formula & space group & system & theory & remark & result \\
\hline
GaN & - & Vac$_{N}$–Be$_{Ga}$ center & DFT-HSE06 & - & magnetic moment (q = +2) 0 Bohr magnetons; magnetic moment (q = 0) 0 Bohr magnetons \\
bixbyite In$_{2}$O$_{3}$ & - & Si$_{In}$–Al$_{In}$ center & DFT-HSE06 & the host may rearrange around Al_In–Si_In(+3) & magnetic moment (q = +3) 2 Bohr magnetons \\
ZrHfO$_{4}$ & Pc, No. 7 & Y$_{Hf}$–W$_{Hf}$ center, ordered alloy structure & DFT-HSE06 & some electrons of W_Hf–Y_Hf(-4) may be the host's own & magnetic moment (q = -4) 1 Bohr magnetons \\
alpha-Al2O3 & R-3c & Cl on O's site next to Zr on Al's site & DFT-HSE06 & another spin is within 0.1 eV & magnetic moment (q = 0) 2 Bohr magnetons \\
C & Fd-3m & B on C's site next to Mg on C's site & DFT-HSE06 & - & magnetic moment (q = +1) 2 Bohr magnetons; magnetic moment (q = 0) 1 Bohr magnetons; magnetic moment (q = -1) 0 Bohr magnetons; magnetic moment (q = -2) 1 Bohr magnetons \\
ferroelectric orthorhombic HfO$_{2}$ & - & Vac$_{Hf}$ & DFT-HSE06 & v_Hf can rearrange into a lower defect & magnetic moment (q = -2) 0 Bohr magnetons \\
zircon-type HfSiO$_{4}$ & - & B$_{Si}$–B$_{Si}$ center & DFT-HSE06 & the host may rearrange around B_Si–B_Si(+1); a lower state of B_Si–B_Si(+1) may be missing & magnetic moment (q = +1) 1 Bohr magnetons \\
ZnGaInO$_{4}$ & P2/m, No. 10 & Vac$_{Zn}$–Si$_{Ga}$ center, ordered alloy structure & DFT-HSE06 & - & magnetic moment (q = -1) 0 Bohr magnetons \\